DFT results

Task: estimate the r2SCAN meta-GGA result for Mg on Ta's site in Ta4N5 in I4/m (rich limits set by the pure elements or spontaneous vacancies, ignoring other compounds) (remark: not checked against measurements).
Answer: solution energy of Mg under Ta-rich conditions, relative to bulk Mg -0.14 eV and solution energy of Mg under N-rich conditions, relative to bulk Mg -2.10 eV

Q: What does r2SCAN meta-GGA give for the C$_{i}$ defect in tetragonal IrO$_{2}$ in #136 (most stable site: C substituting for O with the O atom pushed out, C with 1 O neighbours, O atoms relaxed off their lattice sites, CH$_{4}$ as C source, H$_{2}$ released) (remark: not checked against measurements)?
A: The E$_{sol}$ (no ZPE) is 5.28 eV and the E$_{sol}$ (with ZPE) is 4.77 eV.

Task: estimate the optB86b-vdW on r2SCAN geometries result for Au on Si's site in Ti3SiC2 in P63/mmc (remark: not checked against measurements).
Answer: defect formation energy of dissolved Au, chemical potentials fixed by bulk Au and bulk Si 0.85 eV

Task: estimate the r2SCAN meta-GGA result for the Sc$_{Ni}$ defect in cubic Ni$_{3}$Si in #221 (remark: not checked against measurements).
Answer: defect formation energy of dissolved Sc, chemical potentials fixed by bulk Sc and bulk Ni 0.50 eV

Q: What does RPBE on r2SCAN geometries give for the Ru$_{Rh}$ defect in orthorhombic RhSi in #62 (chemical potentials bounded by the elemental phases or spontaneous vacancy formation, competing compounds not considered) (remark: not checked against measurements)?
A: The solution energy of Ru under Rh-rich conditions, relative to bulk Ru is 0.49 eV and the solution energy of Ru under Si-rich conditions, relative to bulk Ru is -1.09 eV.

Task: estimate the RPBE on r2SCAN geometries result for the Hf$_{Ir}$ defect in cubic IrAl in #221 (remark: not checked against measurements; may not be converged with the cell's size).
Answer: defect formation energy of dissolved Hf, chemical potentials fixed by bulk Hf and bulk Ir 2.67 eV

Q: What does RPBE on r2SCAN geometries give for the Y$_{Si}$ defect in cubic CoSi$_{2}$ in #225 (remark: not checked against measurements)?
A: The defect formation energy of dissolved Y, chemical potentials fixed by bulk Y and bulk Si is 1.87 eV.

Q: What does r2SCAN meta-GGA give for interstitial S in ZrN in Fm-3m (most stable site, S takes a site of N and pushes that atom out, S next to 6 Zr, host N displaced off the lattice sites, S taken from S2 gas) (remark: not checked against measurements; the lowest interstitial has a host atom off its site, which may take a high barrier to reach; in the undisturbed crystal it would dissolve less, bind to vacancies much more strongly and perhaps move faster; the small cell strains the interstitial, raising its energy)?
A: The E$_{sol}$ (no ZPE) is 4.42 eV and the E$_{sol}$ (with ZPE) is 4.48 eV.

Q: What does PBEsol on r2SCAN geometries give for Mg on Ta's site in TaN in P-6m2 (rich limits set by the pure elements or spontaneous vacancies, ignoring other compounds) (remark: not checked against measurements)?
A: The solution energy of Mg under Ta-rich conditions, relative to bulk Mg is 2.48 eV and the solution energy of Mg under N-rich conditions, relative to bulk Mg is -0.19 eV.

Task: estimate the PBEsol on rescaled r2SCAN geometries result for the P$_{i}$ defect in tetragonal NbAl$_{3}$ in #139 (ground-state configuration, 5 Al and 3 Nb around P, matrix Al forced out of lattice positions, P supplied by PH$_{3}$ with loss of H$_{2}$) (remark: not checked against measurements).
Answer: E$_{sol}$ (no ZPE) 3.79 eV and zero-point-corrected dissolution energy (zero-point term from r²SCAN) 3.63 eV

Q: What does RPBE on rescaled r2SCAN geometries give for the I$_{i}$ defect in cubic PtAl$_{2}$ in #225 (lowest-energy site, I kicks out Pt and occupies its site, I coordinated by 8 Al and 1 Pt, host Pt displaced off-lattice, I referenced to gas-phase I2) (remark: not checked against measurements; the lowest interstitial has a host atom off its site, which may take a high barrier to reach; in the undisturbed crystal it would dissolve less, bind to vacancies much more strongly and perhaps move faster)?
A: The E$_{sol}$ (no ZPE) is 2.48 eV and the zero-point-corrected dissolution energy (zero-point term from r²SCAN) is 2.50 eV.

Task: estimate the DD-PBE0 on r2SCAN geometries result for Rh interstitial in a-Sc$_{2}$O$_{3}$ (in charge state -1, E$_{F}$ = (E$_{VBM}$ + E$_{CBM}$)/2, averaged over the most favourable site per cell) (remark: not checked against measurements; a learned potential made the glass; the glass settled further in some cells).
Answer: solution energy relative to a free rhodium atom -1.22 eV

Task: estimate the RPBE on r2SCAN geometries result for the Rh$_{W}$ defect in trigonal W$_{2}$C in #162 (remark: not checked against measurements).
Answer: defect formation energy of dissolved Rh, chemical potentials fixed by bulk Rh and bulk W 0.60 eV

Q: What does r2SCAN meta-GGA give for the Be$_{Si}$ defect in orthorhombic NiSi in #62 (remark: not checked against measurements)?
A: The defect formation energy of dissolved Be, chemical potentials fixed by bulk Be and bulk Si is 0.41 eV.

Task: estimate the r2SCAN+rVV10 on rescaled r2SCAN geometries result for the N$_{i}$ defect in cubic CoSi in #198 (energetically preferred site, N with 2 Si and 3 Co neighbors, NH$_{3}$ as the N source, H$_{2}$ released) (remark: not checked against measurements).
Answer: E$_{sol}$ (no ZPE) 3.82 eV and zero-point-corrected dissolution energy (zero-point term from r²SCAN) 3.43 eV

Q: What does optB86b-vdW on r2SCAN geometries give for the Ga$_{i}$ defect in hexagonal TiB$_{2}$ in #191 (remark: not checked against measurements; may not be converged with the cell's size; it pushes an atom of B off its site)?
A: The heat of solution of Ga from bulk gallium is 9.11 eV.

Task: estimate the r2SCAN meta-GGA result for the Pt$_{C}$ defect in hexagonal WC in #187 (chemical potentials bounded by the elemental phases or spontaneous vacancy formation, competing compounds not considered) (remark: not checked against measurements).
Answer: solution energy of Pt under W-rich conditions, relative to bulk Pt 7.75 eV and solution energy of Pt under C-rich conditions, relative to bulk Pt 8.21 eV

Task: estimate the optB86b-vdW on r2SCAN geometries result for the Cd$_{Ti}$ defect in cubic RuTi in #221 (chemical potentials bounded by the elemental phases or spontaneous vacancy formation, competing compounds not considered) (remark: not checked against measurements; may not be converged with the cell's size).
Answer: solution energy of Cd under Ru-rich conditions, relative to bulk Cd 0.36 eV and solution energy of Cd under Ti-rich conditions, relative to bulk Cd 1.89 eV

Q: What does r2SCAN meta-GGA give for the Y$_{Al}$ defect in cubic AuAl$_{2}$ in #225 (remark: not checked against measurements; may not be converged with the cell's size)?
A: The defect formation energy of dissolved Y, chemical potentials fixed by bulk Y and bulk Al is 0.50 eV.

Task: estimate the RPBE on rescaled r2SCAN geometries result for interstitial B in Ti2AlN in P63/mmc (most stable site, B next to 3 Al and 6 Ti, B taken from B2H6 with release of H2) (remark: not checked against measurements).
Answer: E$_{sol}$ (no ZPE) 1.13 eV and zero-point-corrected dissolution energy (zero-point term from r²SCAN) 0.79 eV

Task: estimate the r2SCAN meta-GGA result for Pd_i in a-SiN:H ([H] = 20 at.%) (in charge state +2, E$_{F}$ = (E$_{VBM}$ + E$_{CBM}$)/2, averaged over the most favourable site per cell) (remark: not checked against measurements; the glass is a bond-switching model; the guest binds to a flaw of the glass in some cells).
Answer: incorporation energy with respect to bulk Pd 3.65 eV and solution energy relative to a free palladium atom -0.45 eV

Q: What does optB86b-vdW on r2SCAN geometries give for Na on Mo's site in Mo3Al in Pm-3n (remark: not checked against measurements)?
A: The defect formation energy of dissolved Na, chemical potentials fixed by bulk Na and bulk Mo is 3.74 eV.

Task: estimate the r2SCAN meta-GGA result for the N$_{i}$ defect in hexagonal HfB$_{2}$ in #191 (N absorbed from N$_{2}$ gas into its preferred site, coordinated to 2 B) (remark: not checked against measurements).
Answer: E$_{sol}$ (no ZPE) 3.69 eV and E$_{sol}$ (with ZPE) 3.73 eV

Task: estimate the PBEsol on r2SCAN geometries result for the Y$_{Nb}$ defect in trigonal Nb$_{2}$N in #162 (chemical potentials bounded by the elemental phases or spontaneous vacancy formation, competing compounds not considered) (remark: not checked against measurements).
Answer: solution energy of Y under Nb-rich conditions, relative to bulk Y 0.54 eV and solution energy of Y under N-rich conditions, relative to bulk Y -1.07 eV

Q: What does r2SCAN meta-GGA give for Ir interstitial in a-GeSe (in charge state +2, E$_{F}$ = (E$_{VBM}$ + E$_{CBM}$)/2, averaged over the most favourable site per cell) (remark: not checked against measurements; a learned potential made the glass; charge or spin leaves the guest in some cells)?
A: The incorporation energy with respect to bulk Ir is -0.23 eV and the solution energy relative to a free iridium atom is -7.33 eV.

Q: What does PBEsol on r2SCAN geometries give for Ni interstitial in a-ZrSiO$_{4}$ (in charge state +2, E$_{F}$ = (E$_{VBM}$ + E$_{CBM}$)/2, averaged over the most favourable site per cell) (remark: not checked against measurements; a learned potential made the glass)?
A: The incorporation energy with respect to bulk Ni is 1.33 eV and the solution energy relative to a free nickel atom is -4.13 eV.

Q: What does optB86b-vdW on r2SCAN geometries give for Os on Ti's site in TiC in Fm-3m (remark: not checked against measurements)?
A: The defect formation energy of dissolved Os, chemical potentials fixed by bulk Os and bulk Ti is 3.15 eV.

Task: estimate the PBEsol on r2SCAN geometries result for interstitial Ir in amorphous SiOCN containing 11% H (in charge state -1, E$_{F}$ = (E$_{VBM}$ + E$_{CBM}$)/2, averaged over the most favourable site per cell) (remark: not checked against measurements; the glass is a bond-switching model).
Answer: incorporation energy with respect to bulk Ir 3.09 eV and solution energy relative to a free iridium atom -5.28 eV

Task: estimate the RPBE on rescaled r2SCAN geometries result for B trapped at a vacancy of Nb in NbC in Fm-3m (B next to 3 C, including the vacancy's formation, B taken from α-rhombohedral B, removed Nb referred to the pure element) (remark: not checked against measurements; the defect's cell may have distorted, which slightly raises its energy).
Answer: E$_{sol}$ (no ZPE) 4.32 eV

Q: What does PBEsol on r2SCAN geometries give for the Bi$_{Si}$ defect in hexagonal NbSi$_{2}$ in #180 (chemical potentials bounded by the elemental phases or spontaneous vacancy formation, competing compounds not considered) (remark: not checked against measurements)?
A: The solution energy of Bi under Nb-rich conditions, relative to bulk Bi is 1.91 eV and the solution energy of Bi under Si-rich conditions, relative to bulk Bi is 2.90 eV.

Task: estimate the r2SCAN+rVV10 on rescaled r2SCAN geometries result for the P$_{i}$ defect in trigonal Ta$_{2}$N in #162 (most stable site, P replaces N and kicks it off its lattice site, P bonded to 6 Ta, displaced N off-lattice, P referenced to P2 gas) (remark: not checked against measurements; the lowest interstitial has a host atom off its site, which may take a high barrier to reach; in the undisturbed crystal it would dissolve less, bind to vacancies more strongly and perhaps move faster).
Answer: E$_{sol}$ (no ZPE) 1.20 eV and zero-point-corrected dissolution energy (zero-point term from r²SCAN) 1.26 eV

Task: estimate the r2SCAN meta-GGA result for amorphous SiO$_{2}$ (densified) containing one interstitial In atom (in charge state +2, E$_{F}$ = (E$_{VBM}$ + E$_{CBM}$)/2, averaged over the most favourable site per cell) (remark: not checked against measurements; the glass is a bond-switching model).
Answer: incorporation energy with respect to bulk In 3.37 eV and solution energy relative to a free indium atom 0.98 eV